TASK run on N replacing O near the interface of an amorphous Al2O3 layer on amorphous InGa3Zn2O8, mixed Al/Ga/Zn coordination (1/1/1), 0.2 Å inside a-InGa3Zn2O8 from interface 1 (remark: one site in one model; the same calculation in HSE06 missed its lab check) finished: E_t − E_v (0/-1), a-InGa3Zn2O8 = 1.39 eV
TASK run on defect complex of C_O and H near the interface of amorphous HfO2 on amorphous InGa3Zn2O8, 6.8 Å into the a-InGa3Zn2O8 from interface 2 (remark: one site in one model; one charge is only metastable; the glass itself may hold the carrier; includes a wider rearrangement of the stack; an unsure charge correction; its depth differs with its charge; the same calculation in HSE06 missed its lab check) finished: E_t − E_v (+5/+4), a-InGa3Zn2O8 = 3.09 eV